{"formula": "Sc₂AlGaO₆", "sg": "#146", "xc": "LAK", "remark": "doubtful: it includes the strain energy of another functional's geometry", "formation energy [eV atom⁻¹]": -3.3}
{"formula": "beta-GaSe", "sg": "P63/mmc", "case": "sheet, 2 layers", "xc": "PBE+D3(BJ)", "cleaving energy [J m-2]": 0.3}
{"formula": "Mn₃Pt(0001) surface", "sg": "#194", "case": "thickness t = 4.0 Å", "xc": "revPBE", "remark": "doubtful: it includes the strain energy of another functional's geometry", "specific surface energy [J m-2]": 2.5}
{"formula": "SiGe₅N₈", "sg": "#6", "case": "neutral Ge vacancy (VGe) (site 1 of 5), pure-element reservoirs, 28-atom supercell", "xc": "PBE+D3", "remark": "doubtful: it includes the strain energy of another functional's geometry", "defect formation energy [eV]": 8.0}
{"formula": "chalcostibite CuSbS₂(100) surface", "case": "thickness t = 12.0 Å", "xc": "GGA-PBEsol", "electron affinity (EA) [eV]": 4.8, "measured": "CuSbS2 (Pnma): electron affinity = 3.43 eV (XPS)"}
{"formula": "MgZn₂O₃", "sg": "#156", "xc": "r²SCAN", "a-axis lattice constant [Å]": 3.228, "cell length c [Å]": 7.876}
{"formula": "CdSn₂Cl₆", "sg": "#162", "xc": "PET-OMat-S (machine-learned potential)", "elastic tensor component C11 [GPa]": 38.44, "elastic tensor component C12 [GPa]": 38.66, "elastic tensor component C13 [GPa]": 27.28, "elastic tensor component C33 [GPa]": 38.90, "elastic tensor component C44 [GPa]": -5.72}
{"formula": "hexagonal close-packed Pd(0001) surface", "case": "thickness t = 6.8 Å", "xc": "GGA-PBE", "workfunction [eV]": 5.3, "measured": "Pd (Fm-3m): work function = 4.98 eV"}
{"formula": "Nb₂WMoS₈", "sg": "#187", "xc": "rev-vdW-DF2", "a-axis lattice constant [Å]": 3.242, "cell length c [Å]": 24.43}
{"formula": "PbSnSSe(11-20) surface", "sg": "#160", "case": "thickness t = 8.4 Å", "xc": "GGA-PBEsol", "average nearest-neighbor distance [Å]": 2.695, "film thickness (nucleus to nucleus) [Å]": 6.457, "shortest interatomic distance [Å]": 2.626}
{"formula": "PdNiSi₂", "sg": "#11", "case": "Au at the Pd position (AuPd), site fraction 1/8", "xc": "r2SCAN+rVV10+SOC", "remark": "doubtful: it includes the strain energy of another functional's geometry", "substitutional energy [eV]": 1.4}
{"formula": "InAlTe₃", "sg": "#8", "xc": "PBE+D3(BJ)", "average layer-to-layer distance [Å]": 9.866}
{"formula": "AlB₂P₃", "sg": "#156", "case": "Pb at the Al position (PbAl), site fraction 1/4", "xc": "rSCAN", "remark": "doubtful: it includes the strain energy of another functional's geometry", "substitutional energy [eV]": 3.8}
{"formula": "Si₃N₄", "case": "(0001) surface slab, thickness ≈ 7 Å", "xc": "GGA-PBE", "valence band maximum below the vacuum level [eV]": 5.8}
{"formula": "B2 NiAl", "sg": "#221", "case": "neutral interstitial N (Nᵢ), 32-atom supercell", "xc": "optB88-vdW", "electronic density of states near the Fermi level (within about 0.4 eV) [states/eV per atom]": 0.389}
{"formula": "Li₂MgPb", "sg": "#194", "xc": "RPBE", "formation energy [eV atom⁻¹]": -0.2}
{"formula": "Heusler Ni2MnSn", "sg": "Fm-3m", "xc": "GGA-PBE", "electronic density of states near the Fermi level (within about 0.4 eV) [states/eV per atom]": 0.661, "spin polarisation near the Fermi level [%]": -29.35, "largest single-site spin moment (m_max) [μB]": 3.586}
{"formula": "InCu₃O₂(0001) surface", "sg": "#166", "case": "thickness t = 13.1 Å", "xc": "PBE+U+D3(BJ)", "electron affinity (EA) [eV]": 3.7}
{"formula": "NiTe", "sg": "#166", "case": "2D sheet, layer count 2", "xc": "r²SCAN", "workfunction [eV]": 4.7}
{"formula": "chalcopyrite MgSnAs₂(110) surface", "sg": "#122", "case": "thickness t = 4.3 Å", "xc": "PBEsol+D3(BJ)", "remark": "doubtful: it includes the strain energy of another functional's geometry", "specific surface energy [J m-2]": 0.7}
{"formula": "In₃Sn(010) surface", "sg": "#8", "case": "thickness t = 11.0 Å", "xc": "GGA-PBE", "workfunction [eV]": 3.9}
{"formula": "kesterite Cu₂ZnSnS₄", "case": "Ga at the Zn position (GaZn), site fraction 1/4", "xc": "GGA-PBEsol", "a-axis lattice constant [Å]": 5.400, "cell length c [Å]": 10.78, "relative change in volume per atom [%]": 1.083}
{"formula": "Ti4NbN5", "sg": "I4/m", "xc": "PET-MAD-S 1.6 (machine-learned potential)", "mean atomic volume [Å^3/atom]": 10}
{"formula": "W₆Mo(110) surface", "sg": "#12", "case": "thickness t = 13.0 Å", "xc": "revPBE", "workfunction [eV]": 4.1}
{"formula": "TiCoBi(110) surface", "sg": "#216", "case": "thickness t = 6.3 Å", "xc": "r²SCAN", "average nearest-neighbor distance [Å]": 2.484, "film thickness (nucleus to nucleus) [Å]": 4.783, "shortest interatomic distance [Å]": 2.304}
{"formula": "IrO₂", "sg": "#136", "case": "neutral interstitial B (Bᵢ), 24-atom supercell", "xc": "GGA-PBE", "max. displacement of host atoms [Å]": 0.337}
{"formula": "SrCaPBr", "sg": "P4/mmm", "case": "(110) surface, 6.1 Å film", "xc": "GGA-PBE", "electron affinity (EA) [eV]": 2.0}
{"formula": "NaTiO₂", "sg": "#160", "xc": "r²SCAN", "a-axis lattice constant [Å]": 2.954, "cell length c [Å]": 16.80}
{"formula": "InGa₂AlP₄(010) surface", "sg": "#8", "case": "thickness t = 4.0 Å", "xc": "PBE0@PBE", "calculated bandgap [eV]": 3.4}
{"formula": "HfTa₃(010) surface", "sg": "#65", "case": "thickness t = 9.5 Å", "xc": "GGA-PBEsol", "average nearest-neighbor distance [Å]": 2.801, "film thickness (nucleus to nucleus) [Å]": 7.620, "shortest interatomic distance [Å]": 2.734}
{"formula": "Mo4S3Se3Te2", "sg": "Pm", "case": "neutral Te-on-Se antisite (site 3 of 3), 24-atom cell, from the pure elements", "xc": "MACE-MPA-0+D3(BJ) (machine-learned potential)", "defect formation energy [eV]": 0.7}
{"formula": "Ta2W4C5N", "sg": "Cm", "xc": "GGA-PBEsol", "electronic density of states near the Fermi level (within about 0.4 eV) [states/eV per atom]": 0.331, "mixing enthalpy with respect to Amm2 TaW₂N₃ and Amm2 TaW₂C₃ [meV/atom]": -55.73}